Compound & System & Theory & Remark & N↑ − N↓ summed over all N atoms [electrons] & N↑ − N↓ summed over all O atoms [electrons] & N↑ − N↓ summed over all Y atoms [electrons] \\
\hline
cubic Y$_{2}$O$_{3}$ & N–vacancy defect pair (NO–VY), S = 1/2 center of charge -1 and roughly C1 symmetry, on the Y site coordinated by 6 O at 2.28 Å on average & DD-PBE0 on HSE06 geometries & this charge is never the stable one & 0.73 & 0.25 & 0.02 \\